[PET-MAD-S 1.6 (machine-learned potential)] YAgSi (space group Pnma) (remark: without LO-TO splitting): top optical phonon = 292 cm⁻¹
[DFT (r2SCAN)] ZrPd2Si2 (space group I4/mmm, No. 139), neutral zirconium vacancy defect, supercell of 25 atoms: density of states within about 0.4 eV of the Fermi level = 0.527 states/eV per atom
[HSE12s] Pt2AuZn6 (space group C2/m), (010) surface, 3.8 Å film: density of states within about 0.2 eV of the Fermi level = 0.270 states/eV per atom
[DFT (r2SCAN)] Pd2Co2Ni2Si3 (space group Amm2, No. 38) (remark: doubtful: a missing or small moment may come from starting with too little spin, or none): energy of formation = -0.4 eV per atom